Computed values

- W at the coincidence interface of Cu(111) with bcc Ta(110), most stable site, one solute atom per 0.78 nm², matched at 14:10 surface cells, rotated by 10.2°, Ta strained by 3.1% and -2.7%: r²SCAN (remark: an idealized interface, with no sites tried inside the Ta) distance from the W solute to the nearest Cu atom 2.55 Å, distance from the W solute to the nearest Ta atom 2.57 Å, Bader charge of the tungsten solute 0.05 e, local magnetic moment of the W solute from Hirshfeld analysis 0.00 μ_B, Voronoi volume of the W solute 13.8 Å³